Computed values

NbMn2Te6 (space group C2/m) (+0.8% biaxial strain in the (010) plane) was studied in HSEsol, where its calculated E_gap equals 0.00 eV.
Within PET-OMat-S (machine-learned potential), Mo₂NiW (space group R3̄m) is found to have a minimum optical phonon frequency ω_min at the Γ point (imaginary modes negative) of -27.89 cm⁻¹.
Within DFT-LDA, Cs₃O₂S₂Ta (space group Imm2) (remark: doubtful: it includes the strain energy of another functional's geometry) is found to have a formation enthalpy of -1.91 eV atom⁻¹.
Within r²SCAN, V3InGa2O9 (space group P21) is found to have a calculated lowest unoccupied minus highest occupied band energy on the Brillouin-zone sampling grid (can exceed the band gap, 0 if smaller than 0.1 eV) of 0.11 eV.
Ag₂BaCu₂EuGe₄ (space group C222) was studied in r²SCAN, where its electronic DOS in a window of about ±0.2 eV centered on the Fermi energy equals 0.547 states/eV per atom, its spin polarisation near the Fermi level equals 39.48 % and its maximum local spin moment equals 6.830 Bohr magnetons.
FeNb₂V₃ (space group R3̄m) (-0.8% biaxial strain in the (0001) plane) was studied in r²SCAN, where its a-axis lattice constant equals 4.987 Å, its c lattice constant equals 12.01 Å, its mass density equals 7.597 g cm⁻³, its average nearest-neighbor distance equals 2.601 Å, its shortest V–neighbor distance in the first coordination shell equals 2.466 Å and its maximum first-shell bond length around vanadium equals 2.494 Å.
CrFe₂Ni₅ (space group I4/mmm) (-1% biaxial strain in the (001) plane) was studied in SevenNet-0 (machine-learned potential), where its ΔE vs. the undeformed cell equals 1.111 meV per atom and its half-trace of the in-plane stress tensor (compression negative) equals -1.657 GPa.
Ag₃KRb₂Sb₂ (space group R3̄m) was studied in HSE, where its calculated smallest valence-to-conduction band gap at the same k-point equals 1.915 eV.
LiNbRuGe (space group F-43m) (on the lattice of LiNbRuSi) was studied in DFT-LDA, where its calculated smallest valence-to-conduction band gap at the same k-point equals 1.395 eV.
Ir₅V₄W (space group P4/mmm) was studied in TPSS, where its electronic DOS in a window of about ±0.2 eV centered on the Fermi energy equals 0.972 states/eV per atom.
Hg₂S₄TeZn₃ (space group Imm2) (-1.6% biaxial strain in the (001) plane) was studied in GGA-PBEsol, where its volume per atom equals 22.9 Å³ per atom.
nickel digermanide (NiGe₂) (space group Fm3̄m) was studied in PET-OMat-S (machine-learned potential), where its formation enthalpy equals -0.17 eV atom⁻¹.
BiCu₂LaO₂Te₂ (space group Cmm2) (Cmm2 order) was studied in GGA-PBEsol (remark: doubtful: it relaxed to a cell whose proportions differ from the given one's by over 8%), where its hole effective mass (harmonic mean over directions) equals 0.469 m₀ and its energy per atom referenced to the P4mm atomic arrangement equals -4.325 meV per atom.
C6H5ClN2 (space group P-1) (at 2 GPa) was studied in r2SCAN+D3(BJ), where its maximum first-shell bond length around nitrogen equals 1.154 Å and its ΔV/V_0 equals -10.62 %.
Within HSE, Au₂S₂Sr (space group P3̄m1) is found to have a calculated E_gap of 0.00 eV.
Within PET-OMat-S (machine-learned potential), InMg₄Pd₃ (space group P4/mmm) (remark: doubtful: it relaxed to a cell whose proportions differ from the given one's by over 8%) is found to have a volume per atom of 17.6 Å³ per atom.